DFT results

formula	space group	case	theory	remark	result
Cd2SSe	R3m	neutral O interstitial, 48-atom cell, from the pure elements	r²SCAN+D3(BJ)-ATM	-	formation energy 0.00 eV
CsPbI$_{3}$	Cmcm	neutral cesium vacancy, 30-atom cell	PBEsol	-	computed widest gap near the Fermi level 2.189 eV; computed gap between filled and empty levels 0.000 eV
Zr$_{2}$NiGe$_{2}$	C2/m	palladium-on-nickel substitution, 1 in 6	optPBE-vdW	-	density of states within about 0.4 eV of the Fermi level 0.536 states/eV per atom
WMo$_{3}$Se$_{2}$Te$_{6}$	Cm	neutral antisite tungsten on the molybdenum sublattice (site 2 of 3), 24-atom cell	r²SCAN+rVV10	-	mean outward shift of the defect site's first shell of neighbours -0.002 Å; largest shift of a host atom 0.009 Å
Sr$_{3}$Al$_{2}$O$_{6}$	I4/mmm	phosphorus-on-oxygen substitution (next to 2 Al), 1 in 24	r²SCAN+D3(BJ)-ATM	-	substitution energy 7.96 eV
Ta$_{2}$W$_{2}$S$_{3}$Se$_{5}$	P3m1	neutral tungsten vacancy (site 2 of 2), 48-atom cell	r²SCAN+SOC	-	density of states within about 0.4 eV of the Fermi level 0.453 states/eV per atom
Mg$_{6}$La$_{2}$Si$_{3}$	P31m	neutral antisite silicon on the magnesium sublattice (7-fold site), 66-atom cell	PBEsol	-	density of states within about 0.4 eV of the Fermi level 0.261 states/eV per atom
WMo$_{2}$Se$_{2}$Te$_{4}$	P$\bar{6}$m2	phosphorus-on-tellurium substitution (site 2 of 2), 1 in 16	HSE06	-	computed widest gap near the Fermi level 0.340 eV; computed gap between filled and empty levels 0.000 eV
MoRu$_{6}$Al$_{5}$	Immm	-	r²SCAN	-	density of states within about 0.4 eV of the Fermi level 0.492 states/eV per atom
SrPd$_{2}$InSi	P4/nmm	neutral antisite palladium on the indium sublattice, 30-atom cell, from the pure elements	PET-OMat-S (machine-learned potential)	-	formation energy -0.01 eV
Nb$_{3}$WMo$_{2}$Co$_{7}$	R3m	titanium-on-molybdenum substitution (8-fold site), 1 in 8	r²SCAN	doubtful: the average over energy may be far from the value at the Fermi level itself, and can even change the other way	density of states within about 0.4 eV of the Fermi level 1.178 states/eV per atom
HfRhNi$_{2}$	P4/mmm	neutral hafnium vacancy, 32-atom cell	r²SCAN	-	mean outward shift of the defect site's first shell of neighbours -0.078 Å; largest shift of a host atom 0.098 Å